First-principles data

tetragonal Sc₄IrCu₃ (P4/mmm); HSE06 hybrid DFT; lowest optical phonon at the zone centre (negative if imaginary) 69.92 cm⁻¹
trigonal NaLiTa₂S₄ (P-3m1); r²SCAN+D3(BJ); lowest optical phonon at the zone centre (negative if imaginary) 48.71 cm⁻¹; mean electronic relative permittivity 10.44; long-wavelength refractive index (mean over directions) 3.232
rhombohedral Ga₂Al₂BSb₅ (R3m); PET-OMAD-S (machine-learned potential); lowest optical phonon at the zone centre (negative if imaginary) 32.50 cm⁻¹
tetragonal LaRuSn (P4/nmm); PET-MAD-S 1.6 (machine-learned potential); lowest optical phonon at the zone centre (negative if imaginary) 70.26 cm⁻¹
tetragonal BaAg₂SnSi (I4mm); PET-OMat-S (machine-learned potential); lowest optical phonon at the zone centre (negative if imaginary) 39.13 cm⁻¹
rhombohedral LaHgSbS (R-3m); MACE-MPA-0 (machine-learned potential); lowest optical phonon at the zone centre (negative if imaginary) 23.41 cm⁻¹
cubic YAuPd₄ (F-43m); PET-OMat-S (machine-learned potential); lowest optical phonon at the zone centre (negative if imaginary) 20.43 cm⁻¹
tetragonal MgPtAu₆ (I4/mmm); EAM (force field); lowest optical phonon at the zone centre (negative if imaginary) 57.75 cm⁻¹
Fe2OsB3 (R32); PET-OMat-S (machine-learned potential); lowest optical phonon at the zone centre (negative if imaginary) 220.9 cm⁻¹
Mg3Pd2Zn (Cmmm); PET-OMAD-S (machine-learned potential); lowest optical phonon at the zone centre (negative if imaginary) 16.07 cm⁻¹
YbAu2 (Fd-3m); DFT (PBEsol); lowest optical phonon at the zone centre (negative if imaginary) 42.83 cm⁻¹
V5RuGe2 (P-4m2); HSE03; lowest optical phonon at the zone centre (negative if imaginary) 148.2 cm⁻¹
orthorhombic Cd₇HgSeTe₇ (Pmm2); Stillinger-Weber (force field); lowest optical phonon at the zone centre (negative if imaginary) 46.41 cm⁻¹
monoclinic Mg₅ZnS₄TeSe (Pm); PET-MAD-S 1.6 (machine-learned potential); lowest optical phonon at the zone centre (negative if imaginary) 49.68 cm⁻¹
tetragonal Hf₄TaC₅ (I4/m); DFT (PBEsol); lowest optical phonon at the zone centre (negative if imaginary) 150.6 cm⁻¹
orthorhombic Ti₂In (Cmcm); MACE-MPA-0 (machine-learned potential); lowest optical phonon at the zone centre (negative if imaginary) 44.48 cm⁻¹
In3Ga2P4As (I-4m2); PET-OMAD-S+D3(BJ) (machine-learned potential); lowest optical phonon at the zone centre (negative if imaginary) 44.05 cm⁻¹
orthorhombic Cs₃NaSe₄ (Immm); DFT (PBEsol); lowest optical phonon at the zone centre (negative if imaginary) -26.22 cm⁻¹
CrV3C2N2 (P-6m2); MACE-MPA-0 (machine-learned potential); lowest optical phonon at the zone centre (negative if imaginary) 99.56 cm⁻¹
orthorhombic PtPdNi₅ (Imm2); EAM (force field); lowest optical phonon at the zone centre (negative if imaginary) 63.52 cm⁻¹
hexagonal FeCo₄Ni (P6/mmm); rVV10; lowest optical phonon at the zone centre (negative if imaginary) -52.92 cm⁻¹
cubic NbV₄Ir (F-43m); PET-OMat-S (machine-learned potential); lowest optical phonon at the zone centre (negative if imaginary) 100.7 cm⁻¹
trigonal Rh₃Ni₂Cu (P3m1); PET-OMat-S (machine-learned potential); lowest optical phonon at the zone centre (negative if imaginary) 58.66 cm⁻¹
cubic Cs₂AuRhCl₆ (Fm-3m); DFT (PBEsol); lowest optical phonon at the zone centre (negative if imaginary) 47.42 cm⁻¹; reflectance at 589 nm 50.37 %; refractive index at 589 nm 1.373; extinction coefficient at 589 nm 2.331; refractive index at 193 nm 2.126; extinction coefficient at 193 nm 0.418